hydroxylated (-111) surface of monoclinic HfO2 with 2.3 terminal OH/nm² and 2.3 bridging OH/nm², band of the Ru-C stretch of CH bonded to two C and Ru (mixed with the antisymmetric Hf-O stretch of O bonded to three Hf and Ru; symmetric Hf-O stretch of O bonded to two Hf and Ru; one mode per cell) at the reacting site after the step O-H* + RuCp2 → O-Ru(C5H5)* + CpH, slab model with a cell area of 1.3 nm² by rev-vdW-DF2 (remark: not checked against measurements; the product may have lower forms; less sure, as it couples to atoms that were held) => infrared intensity (per cell, field normal to the surface) 0.1 km/mol
shorted metal-ferroelectric-metal structure of Pca2_1 Hf0.5Zr0.5O2(111) with Ru(0001) as top and bottom electrodes, 6 cation planes thick, ordered alloy, hcp Ru strained to fit the film, abrupt single-domain model, polarization counted from cubic fluorite, with Pt in place of the metal of the electrode's first plane at its top interface, polarized away from the top interface, at the interface that the polarization points toward by r2SCAN+rVV10 (remark: not checked against measurements) => areal density of contacts from the film's O to the electrode's Ru 6.6 per nm², shortest length of contacts from the film's O to the electrode's Ru 2.05 Å, mean length of contacts from the film's O to the electrode's Ru 2.09 Å, areal density of contacts from the film's Zr to the electrode's Ru 17.7 per nm², shortest length of contacts from the film's Zr to the electrode's Ru 2.98 Å, mean length of contacts from the film's Zr to the electrode's Ru 3.42 Å
amorphous indium gallium oxide with an atomic In:Ga ratio of 1:5, Ga atom (neighbours O at 1.85, 1.89 and 1.93 Å; H at 1.55 Å; nearest metal Ga at 3.06 Å; 1.55 Å from the defect) at interstitial H (charge -1; as H on metal; nearest metals Ga at 1.6 Å, Ga at 2.9 Å, In at 3.4 Å, In at 3.4 Å and Ga at 3.5 Å) by r2SCAN ΔSCF (remark: not checked against measurements; a learned potential made the glass; usually not the lowest form at this charge; without the cell's charged background, about 0.2 eV higher per unit of positive charge) => core-level Ga 2p binding-energy shift (relative to its element's mean in the defect-free film) -0.29 eV
beta-Si3N4 (space group P63/m), C on N's site next to Mg on Si's site, charge 0, spin 1/2, on the N site with 3 Si at a mean 1.73 Å, about C1 symmetry, nucleus: Si with 3 N at 1.71 to 1.73 Å and 1 C at 1.91 Å, 1.91 Å from the atom with the most spin, the higher in isotropic coupling's size of 2 such by HSE06 => net spin on the atom (in its Voronoi cell) 0.002 electrons, net s spin on the atom (in its PAW sphere) -0.003 electrons, net p spin on the atom (in its PAW sphere) -0.005 electrons, net d spin on the atom (in its PAW sphere) 0.005 electrons
the aqueous cleavage of the Si-O bond of SiH2(SiH3)-OH (a cluster model of silicon) by water, 3 further explicit waters, in pure water, associative path by LC-ωPBE-D3(BJ)/SMD//B3LYP-D4 (remark: this method missed its lab check; in ωB97M-V/SMD it lies below a neighboring minimum, so is no barrier from that side) => Gibbs energy of the first transition state relative to the separated reactants (Si-O forms and 2 H transfers, 25 °C) 90.4 kJ/mol, Gibbs energy of the second transition state relative to the separated reactants (Si-O breaks and 2 H transfers, 25 °C) 88.5 kJ/mol
β-Ga2O3 (space group C2/m), Li on Ga's site next to Zr on Ga's site, in its lowest form at each charge by HSE06 (remark: not checked against measurements) => change in formation energy at a hydrostatic volume change of -1.5% (charge -1, Fermi level at the valence band top) 184 meV, change in formation energy at a hydrostatic volume change of +1.5% (charge -1, Fermi level at the valence band top) -191 meV, change in formation energy at -2% biaxial strain in the (001) plane (charge -1, Fermi level at the valence band top) 271 meV, change in formation energy at +2% biaxial strain in the (001) plane (charge -1, Fermi level at the valence band top) -442 meV, change in formation energy at -1% strain under uniaxial stress along [100] (charge -1, Fermi level at the valence band top) 43 meV, change in formation energy at +1% strain under uniaxial stress along [100] (charge -1, Fermi level at the valence band top) -47 meV
uncovered (0001) face of cobalt, surface Co atom (bonded to 9 Co, and to Cl and W of the adsorbate; 0.1 Å above the adsorbate-free surface's top heavy atom; one of 2 alike) beside reacted WOCl4 (split into Cl3OW (on Co) and Cl (on Co)), adsorbate coverage of 1.19 per nm² by r2SCAN ΔSCF on r2SCAN+rVV10 geometries (remark: its lab check passed, but had no case like this; its calibration, in a metal, may not carry over; other products may be lower; about the mean of a spin-split line) => core-level Co 2p3/2 binding energy (from the Fermi level, calibrated to one measured line) 778.22 eV
amorphous mixed oxide of indium, gallium and zinc in the atomic proportions 2:3:1, In atom (neighbours O at 2.10, 2.11, 2.14, 2.16, 2.31 and 2.37 Å; nearest metal In at 2.99 Å; 4.02 Å from the defect) at an O vacancy with one H 3.3 Å away (charge 0; as H on metal; the missing O was bonded to 2 In, 1 Ga and 1 Zn; the metals nearest to the vacant site are In at 1.9 Å, In at 2.0 Å, In at 2.6 Å, In at 2.8 Å and Ga at 3.4 Å) by HSE06 on r2SCAN geometries (remark: a learned potential made the glass; this form is never the stable one in HSE06) => net s spin on the atom (in its PAW sphere) 0.003 electrons, net p spin on the atom (in its PAW sphere) 0.000 electrons, net d spin on the atom (in its PAW sphere) 0.000 electrons
Si2 Zr1 (space group #63), bound P–vacancy pair, with the vacancy on the Zr site, by RPBE on rescaled r2SCAN geometries (remark: not checked against measurements) => log10 of the vacancies per host atom needed to trap half of the P (100 °C) -32.9, log10 of the vacancies per host atom needed to trap half of the P (400 °C) -18.3, log10 of the vacancies per host atom needed to trap half of the P (800 °C) -11.5
polar orthorhombic Hf0.5Zr0.5O2 (space group 29) with a cation-site Ce fraction of 12.5%, (001) film, +2% biaxial strain, one Hf14Zr14Ce4O64 SQS, lowest-barrier unconstrained switching path found, 32 f.u. by HSE06 on r2SCAN+rVV10 geometries => computed band gap (at the transition state) 3.83 eV
cubic Y2O3 (space group Ia-3), Si on Y's site, on the Y site with 6 O neighbours at a mean 2.28 Å, net spin 0 μB at charge -1 and 1 μB at charge -2, in a metastable form at charge -2 by HSE06 (remark: it has rearranged away from the named sites; such energies were too low in their lab check) => vertical photoionization energy (electron release from charge -2) 1.32 eV
hydroxylated α-cristobalite SiO2(101) (single silanols, 4.9 OH/nm²), C atom (in C10H29N4Ta; bonded to 3 H and N; one of 6 alike) of reacted Ta(NtBu)(NMe2)3 (turned into C10H29N4Ta (with H2 from the slab, on O)), adsorbate coverage of 0.61 per nm² by PBEsol ΔSCF on r2SCAN+rVV10 geometries (remark: not checked against measurements; other products may be lower) => core-level C 1s binding-energy shift (relative to C bonded to 3 H and N in gaseous Ta(NtBu)(NMe2)3, a mean over 6 such atoms) 0.61 eV
SiHCl3* scission to SiHCl2* + Cl* on Si-terminated CoSi2 (111) precovered by 9.0 Cl nm⁻², periodic surface cell of 1.12 square nanometres by rev-vdW-DF2 (remark: the barrier may be too high, as the path starts above the reactants' lowest state; the saddle has no imaginary mode on a rigid slab; may include a further rebuilding of the surface; the saddle is mainly another motion than the bond's breaking) => Si-Cl distance in the transition state (breaking bond) 2.89 Å, net Bader charge on the adsorbate in the transition state -0.51 e, zero-point correction to the forward barrier -0.04 eV
Pca2_1 Hf0.5Zr0.5O2 (001) slab in vacuum (6 cation layers), [001] polar axis, layer-by-layer Hf/Zr ordering, O → 2 Cl exchange on both faces (1 per face per 26 Å²), faces assigned by as-cut polarity by HSE06 on r2SCAN+rVV10 geometries (remark: not checked against measurements; the film left that phase as it relaxed, and what it became depends on the search) => vacuum level at the polarization's positive face minus that at its negative face -0.21 eV
P substituting for Al at the coincidence interface of Al-terminated θ-CuAl2(001) with Ta-terminated WC-type TaN(0001), substituting on the most compressed Al site, one solute atom per 1.08 nm², matched at 3:15 surface cells, rotated by 15°, TaN strained by 0.1% and -3.7% by r2SCAN (remark: not checked against measurements; an idealized interface, with no sites tried inside the TaN) => segregation energy from a substitutional site in bulk CuAl2 (negative if bound) -0.19 eV
solid Pt(C9H5F5NO)2 (C9H5F5NO has SMILES [O-]C(=Cc1ccccn1)C(F)(F)C(F)(F)F), P21/c molecular solid, 2 f.u. in each primitive cell, hypothetical packing borrowed from the analogous palladium compound by rev-vdW-DF2 (remark: this method missed its lab check on differences between like compounds) => change in zero-point energy on sublimation -3.3 kJ/mol
the reaction SiH2I2* → SiHI2* + H* on Ru/Si-terminated CsCl-type RuSi(110) precovered with 12.3 O per nm², 0.97 nm² cell by harmonic transition-state theory on RPBE//rev-vdW-DF2 (remark: the layer has a lower arrangement that the search missed; the surface itself rearranges; counts from the reactant's rearranged layer; the search may have missed a lower arrangement of the layer; may include a further rebuilding of the surface) => log10 of the reaction probability per collision from the gas (300 °C, if the layer doesn't block it) -19.0
hydroxylated anatase TiO2(001) slab with 4.7 terminally bound OH per nm² of surface, Si atom (in C7H18NSi, which has no bond to the surface; bonded to N and 3 C) of reacted trimethyl(pyrrolidino)silane (turned into C7H18NSi (with H from the slab, with no bond to the surface)), adsorbate coverage of 0.78 per nm² by r2SCAN+rVV10 (remark: the real surface's full reconstruction is left out; other products may be lower) => bond length Si-N 1.84 Å, shortest bond length Si-C 1.85 Å, longest bond length Si-C 1.86 Å, height above the adsorbate-free surface's top heavy atom 3.2 Å
Au (space group #225), tensile loading in the [111] direction, uniaxial stress state by r2SCAN (remark: past the first instability in r2SCAN) => transverse strain (along [1-10], at 5% tensile strain) -1.8 %
reaction Pt(CH3)2(CO)2* → Pt(CH3)2(CO)* + CO* on Si-terminated PtSi(011) (axes b < a < c) precovered with 5.7 I per nm², periodic surface cell of 1.58 square nanometres by harmonic transition-state theory on optB88-vdW//rev-vdW-DF2 (remark: the same calculation in rev-vdW-DF2 missed its lab check on clean surfaces' barriers; the surface itself rearranges; the barrier may be too high, as the path starts above the reactants' lowest state; no saddle was found on the path; may be too fast, as any rise to the separated fragments isn't counted) => log10 of the forward rate constant in s⁻¹ (200 °C) 4.8, log10 of the forward rate constant in s⁻¹ (300 °C) 6.6, log10 of the forward rate constant in s⁻¹ (400 °C) 7.9
bare Ru(0001), ordered monolayer of the phosphonic acid C7H9O3P (R-PO(OH)2 → RPO3H* + ½ H2, R = benzyl) by BEEF-vdW on rev-vdW-DF2 geometries (remark: not checked against measurements; a small difference, which magnifies errors) => reaction energy per added molecule (on going from 3.17 to 3.97 per nm², negative if favourable) -1.4 eV, reaction energy per added molecule (on going from 3.97 to 4.54 per nm², negative if favourable) 1.0 eV
(0001)-oriented wurtzite-phase ZnO, surface-hydroxylated to 5.6 bridging OH groups/nm², surface Zn atom (bonded to 4 O; 1.1 Å below the adsorbate-free surface's top heavy atom) beside the adsorbed product of the step OH* + tBuOH → OtBu* + H2O, adsorbate coverage of 0.92 per nm² by r2SCAN ΔSCF on r2SCAN+rVV10 geometries (remark: the slab has an unscreened polarization field; the slab's own field lowers the top's lines by roughly 0.2 eV against the substrate's; its calibration, in a metal, may not carry over; the product may have lower forms) => core-level Zn 2p3/2 binding energy (from the vacuum level of the adsorbate-free surface, calibrated to one measured line) 1024.55 eV
breaking of the Si-O bond in a cluster model of SiGe, SiH2(GeH3)-OH, on reaction with HF in the aqueous phase, 3 additional explicit water molecules, 1 M etchant, associative mechanism by ωB97M-V/SMD//B3LYP-D4 (remark: this method missed its lab check; in ωB97M-V/SMD it lies below a neighboring minimum, so is no barrier from that side) => Gibbs energy of the first transition state relative to the separated reactants (Si-F forms and 2 H transfers, 25 °C) 54.0 kJ/mol, Gibbs energy of the second transition state relative to the separated reactants (2 H transfers, 25 °C) 49.5 kJ/mol
hydroxylated α-phase Al2O3(0001) at 15.3 bridging OH per nm², reaction O-H* + Zr(MeCp)2Me(OMe) → O-Zr(MeCp)2(OMe)* + CH4 (first ligand exchange), computational cell spanning 1.37 nm^2 by transition-state theory on r2SCAN+rVV10 (remark: this method missed its lab check on barriers; a higher saddle may lie on the way; a lower path may exist; crowded by its periodic images) => log10 of the rate constant of crossing the barrier in s⁻¹ (from the adsorbed state, 100 °C) -7.8, log10 of the rate constant of crossing the barrier in s⁻¹ (from the adsorbed state, 200 °C) -3.5, log10 of the rate constant of crossing the barrier in s⁻¹ (from the adsorbed state, 300 °C) -0.6, log10 of the rate constant of crossing the barrier in s⁻¹ (from the adsorbed state, 400 °C) 1.4
amorphous hydrogenated silicon-rich nitride (SiN:H) with 13 atomic percent hydrogen (simulation cell Si52N56H16), one He atom, at one cell's bottleneck, in a ring of 6 Si and 6 N atoms, centred 1.89 Å from the nearest atom of the undisturbed glass, closest contact He to N 2.14 Å by r2SCAN+rVV10 (remark: not checked against measurements; the glass is a bond-switching model) => barrier to permeation (highest point of the easiest path through the glass, relative to the free gas) 1.28 eV, barrier to diffusion (highest point of the easiest path through the glass, relative to the lowest site) 1.24 eV, zero-point correction to the barrier to permeation 0.08 eV
Pd_i in amorphous Pd80Si20, largest interstitial voids as initial sites, relaxed, arithmetic mean over sites by r2SCAN (remark: not checked against measurements; a learned potential made the glass) => solution energy (against bulk Pd) 0.45 eV
polar orthorhombic Hf0.5Zr0.5O2(111) thin film (space group Pca2_1) with iridium (111) top and bottom electrodes shorted together, 6 cation planes thick, ordered alloy, fcc Ir strained to fit the film, abrupt single-domain model, polarization counted from cubic fluorite, polarized from bottom to top, with one O vacancy just above cation plane 1 from the bottom (by its place in the cubic fluorite), on a site that is threefold in the bulk, one per 45 Å², neutral cell, planes counted from the interface that the polarization points away from by r2SCAN+rVV10 (remark: not checked against measurements) => defect-induced band shift relative to the Fermi level in cation plane 1 -0.16 eV, defect-induced band shift relative to the Fermi level in cation plane 2 -0.05 eV, defect-induced band shift relative to the Fermi level in cation plane 3 -0.06 eV, defect-induced band shift relative to the Fermi level in cation plane 4 -0.03 eV, defect-induced band shift relative to the Fermi level in cation plane 5 -0.02 eV, defect-induced band shift relative to the Fermi level in cation plane 6 0.00 eV
amorphous mixed oxide of indium, gallium and zinc in the atomic proportions 1:1:4, O atom (bonded to 4 Zn; 2.90 Å from the defect) at interstitial H (charge -1; as H on metal; nearest metals Zn at 1.6 Å, Zn at 1.7 Å, In at 2.9 Å, In at 2.9 Å and Zn at 3.0 Å) by HSE06 on r2SCAN geometries (remark: such values missed their lab check; a learned potential made the glass; usually not the lowest form at this charge) => quadrupole coupling C_Q of ¹⁷O 2.09 MHz
the aqueous cleavage of the Si-N bond of Si(NH2)3-NH2 (a cluster model of silicon nitride) by acid hydrolysis with H3O⁺, 4 further explicit waters, etchant at 1 mol/L, associative path by B3LYP-D4/C-PCM (remark: this method missed its lab check; ωB97M-V's Si-N barriers are far below those from measured etch rates) => Gibbs energy rise at 25 °C (between the two points that set ωB97M-V's barrier) 25.1 kJ/mol
C–O bond scission in CO* to give C* and O* on Mo(110) at a precoverage of 8.9 Cl/nm², periodic surface cell of 1.12 square nanometres by rev-vdW-DF2 (remark: this method missed its lab check on clean surfaces' barriers; the barrier may be too high, as the path starts above the reactants' lowest state; any barrier to entering the layer is left out) => energy of the transition state relative to the gas-phase reactant 0.25 eV
a regular Si-O bond near the interface of amorphous Y2O3 on amorphous SiO2, 0.7 Å into the amorphous SiO2 from interface 1, total charge 0, reaction: Si-O + H2 → Si-H + H-O by RPBE + transition-state theory with a kT/h prefactor (remark: one path at one site in one model; may include a change elsewhere in the stack; not checked against measurements) => log10 of the zero-point-corrected forward rate per second (at 125 °C) -3.3, log10 of the zero-point-corrected forward rate per second (at 400 °C) 3.6, log10 of the zero-point-corrected reverse rate per second (at 125 °C) -1.7, log10 of the zero-point-corrected reverse rate per second (at 400 °C) 4.5
wurtzite AlN (space group P63mc), Ga on Al's site next to interstitial N, charge +1, spin 1, about Cs symmetry, nucleus: N with 4 Al at 1.84 to 1.91 Å, 3.63 Å from the atom with the most spin, mean of 2 alike by r2SCAN on HSE06 geometries => quadrupole coupling eQVzz/h of ¹⁴N -0.49 MHz, net spin on the atom (in its Voronoi cell) 0.029 electrons